Formula & Case & Method & Remark & Result \\
\hline
amorphous phase of InGaZnO4 (3 K/ps quench) & Zn atom (bonded to 4 O; 3.48 Å from the defect) at an O vacancy holding one H (charge -1; as H on metal; the missing O was bonded to 1 In, 1 Ga and 2 Zn; nearest metals Zn at 1.6 Å, Zn at 1.9 Å, Ga at 2.2 Å, In at 2.6 Å and Ga at 3.0 Å) & HSE06 on r²SCAN geometries & such values missed their lab check; a learned potential made the glass; metals trap two of the electrons, and in HSE06 such forms are almost never as stable as charge +1 & ⁶⁷Zn quadrupolar coupling constant C_Q 24.1 MHz \\
a-In–Ga–Zn–O with cation ratio In:Ga:Zn = 1:1:4 & Zn atom (bonded to 4 O; 2.43 Å from the defect) at an O vacancy holding one H (charge -1; as H on metal; the missing O was bonded to 1 In, 1 Ga and 2 Zn; nearest metals Zn at 1.6 Å, In at 1.6 Å, Zn at 2.1 Å, Zn at 2.4 Å and Ga at 2.9 Å) & HSE06 on r²SCAN geometries & such values missed their lab check; a learned potential made the glass; it may ionize in a larger cell; metals trap two of the electrons, and in HSE06 such forms are almost never as stable as charge +1 & ⁶⁷Zn quadrupolar coupling constant C_Q 32.1 MHz \\
a-In–Ga–Zn–O with cation ratio In:Ga:Zn = 1:3:6 & Zn atom (bonded to 3 O and 1 H; to 4 O without the defect; 1.78 Å from the defect) at an O vacancy holding two H (charge +2; as one H on metal and a hydroxyl; the missing O was bonded to 1 Ga and 3 Zn; nearest metals Ga at 1.7 Å, Zn at 2.0 Å, Zn at 2.1 Å, Zn at 2.4 Å and Ga at 3.3 Å) & LAK on r²SCAN geometries & such values missed their lab check; a learned potential made the glass; includes a lasting rearrangement of the glass; the sign means little, as η is near 1 & ⁶⁷Zn quadrupolar coupling constant C_Q 28.9 MHz \\
amorphous In-Ga-Zn oxide (In:Ga:Zn = 2:1:1) & Zn atom (bonded to 4 O; 3.88 Å from the defect) at an O vacancy holding one H (charge -1; as H on metal; the missing O was bonded to 2 In and 1 Ga; nearest metals Ga at 1.5 Å, In at 1.7 Å, In at 2.3 Å, Ga at 3.8 Å and In at 3.9 Å) & LAK on r²SCAN geometries & such values missed their lab check; a learned potential made the glass; metals trap two of the electrons, and in HSE06 such forms are almost never as stable as charge +1 & ⁶⁷Zn quadrupolar coupling constant C_Q 15.3 MHz \\
a-In–Ga–Zn–O with cation ratio In:Ga:Zn = 3:1:2 & Zn atom (bonded to 4 O at 1.91 to 2.21 Å), defect-free, melt-quenched sample 1 & LAK on r²SCAN geometries & such values missed their lab check; a learned potential made the glass & ⁶⁷Zn quadrupolar coupling constant C_Q -18.0 MHz \\
amorphous In-Zn-O with In:Zn = 1:3 & Zn atom (neighbours O at 1.93, 1.95, 2.03 and 2.05 Å; nearest metal Zn at 2.55 Å; 1.83 Å from the defect) at an O vacancy (charge +2; the missing O was bonded to 2 In and 2 Zn; nearest metals Zn at 1.8 Å, Zn at 2.4 Å, In at 2.6 Å, Zn at 2.6 Å and In at 2.7 Å) & r2SCAN meta-GGA & such values missed their lab check; a learned potential made the glass & ⁶⁷Zn quadrupolar coupling constant C_Q 17.7 MHz; EFG asymmetry parameter η 0.41 \\
a-In–Ga–Zn–O with cation ratio In:Ga:Zn = 1:1:2 & Zn atom (bonded to 4 O; 3.34 Å from the defect) at an O vacancy (charge +2; the missing O was bonded to 1 In and 3 Zn; nearest metals Zn at 2.0 Å, Zn at 2.0 Å, Zn at 2.3 Å, In at 2.4 Å and In at 3.3 Å) & r2SCAN meta-GGA & such values missed their lab check; a learned potential made the glass; includes a lasting rearrangement of the glass & ⁶⁷Zn quadrupolar coupling constant C_Q 21.4 MHz; EFG asymmetry parameter η 0.70 \\